Crystal; Case; Method; Remark; ΔE‡ relative to the adsorbed reactants [eV]
β-Si₃N₄(0001) slab with 6.0 NH₂ and 6.0 NH surface sites per nm²; "reaction N-Al(NH2)(OiPr)* + NH3 → N-Al(NH2)2* + iPrOH (co-reactant's ligand exchange; following N-H* + AlMe2(OiPr) → N-AlMe(OiPr)* + CH4 and then N-AlMe(OiPr)* + NH3 → N-Al(NH2)(OiPr)* + CH4; the grafted Al is bonded to one N and two NH2 of the surface), 1.50 nm² surface cell"; HSE06-D3(BJ)//r²SCAN+rVV10 with a ωB97M-V cluster correction; "r2SCAN+rVV10 missed its lab check on barriers; other bonds change too"; 1.60